Crystal	Symmetry	Theory	Result
Sr2InGa4Al3	P-4m2	r²SCAN	stiffness coefficient c<sub>11</sub> 89.2 GPa; stiffness coefficient c<sub>12</sub> 45.6 GPa; stiffness coefficient c<sub>13</sub> 27.5 GPa; stiffness coefficient c<sub>33</sub> 131 GPa; stiffness coefficient c<sub>44</sub> 27.3 GPa; stiffness coefficient c<sub>66</sub> 32.0 GPa
C<sub>6</sub>H<sub>7</sub>ClN<sub>4</sub>O<sub>2</sub>	C2/c	r2SCAN+rVV10	d<sub>NN</sub>(C–H) 1.08 Å; d<sub>NN</sub>(O–N) 1.23 Å; d<sub>NN</sub>(C–N) 1.30 Å; nearest-neighbour spacing d(C–C) 1.40 Å; d<sub>NN</sub>(C–Cl) 1.72 Å
YZrPd4Al2	P-6m2	r²SCAN	wavelength at the reflectance minimum 580 nm; dip reflectivity R<sub>dip</sub> 36 %
In<sub>3</sub>Zr<sub>5</sub>Sc	P6<sub>3</sub>/mcm	r²SCAN	Sc-site V<sub>zz</sub> 0.97 ×10²¹ V/m²; scandium electric field gradient (EFG) asymmetry parameter 0.00; magnitude of e²qQ/h at the Sc site 5.16 MHz; frequency of the uppermost Sc NQR line 1.10 MHz; In-site V<sub>zz</sub> 2.05 ×10²¹ V/m²; indium electric field gradient (EFG) asymmetry parameter 0.29
RuNbSi	Pnma	r²SCAN	occupation n_4d per Nb atom 4.2; centroid of the occupied Nb 4d PDOS (E<sub>F</sub> = 0) -2.59 eV; occupation n_4d per Ru atom 7.4; centroid of the occupied Ru 4d PDOS (E<sub>F</sub> = 0) -2.87 eV; occupation n_3p per Si atom 2.8; centroid of the occupied Si 3p PDOS (E<sub>F</sub> = 0) -3.90 eV
NbTa<sub>2</sub>S<sub>6</sub>	C2/m	r2SCAN+rVV10	partial DOS of Ta 5d states at E<sub>F</sub> per eV and Ta atom 0.66; partial DOS of Nb 4d states at E<sub>F</sub> per eV and Nb atom 1.06; partial DOS of S 3p states at E<sub>F</sub> per eV and S atom 0.16
SrSnF6	R-3	r²SCAN	valence-band hole effective mass within the ab plane 17 m_0; hole effective mass along c 17 m_0
MgY<sub>4</sub>	I4/mmm	r²SCAN	avg. Bader charge (Mg) -0.95 e